Calculated properties

Compound	Symmetry	System	Functional	Mean distance to the nearest neighbour [Å]	Distance between the film's outermost nuclei [Å]	Shortest distance between two atoms [Å]
zinc-blende TiC (110) surface	-	8.3 Å thick film	DFT-PBEsol	1.980	6.496	1.960
Nb2CN	Imm2	(100) surface, 6.0 Å film	DFT (r2SCAN)	2.107	4.263	2.015
MnCoSi (100) surface	#62	8.4 Å thick film	DFT-PBEsol	2.283	7.737	2.167
SiCO4 (010) surface	#9	11.7 Å thick film	DFT-PBE	1.393	10.27	1.196